A neutral Ag vacancy in Mg3Pd2Ag3 (P-62m) (24-atom cell, from the pure elements) was studied in optB88-vdW (remark: doubtful: it includes the strain energy of another functional's geometry), where its defect formation enthalpy ΔHf equals 0.80 eV.
A neutral Zr vacancy (site 1 of 3) in HfZr3Sb2P2 (P3m1) (32-atom cell, from the pure elements) was studied in rev-vdW-DF2 (remark: doubtful: it includes the strain energy of another functional's geometry), where its defect formation enthalpy ΔHf equals 3.68 eV.